Computed values

When the (100) facet of CaCoNiSi$_2$ (calcium cobalt nickel silicide) (I-4m2) (7.7-Å-thick slab) is calculated with DFT-HSE06 (remark: doubtful: the cells may differ in a second way, such as a distortion that only some of them made, so their differences needn't come from the stated change), the electron work function is 4.20 eV.
We ran DFT-PBEsol on a thin (001)-oriented layer of PtNi$_2$ intermetallic (thickness of about 11 Å, with substitution of the outermost Ni by Cu) and found that its near-Fermi-level density of states (DOS, window half-width ≈ 0.2 eV) is 1.465 states/eV per atom, its spin polarization near the Fermi level is -58.93 % and its largest local spin magnetic moment μ$_{spin}$ is 0.749 Bohr magnetons.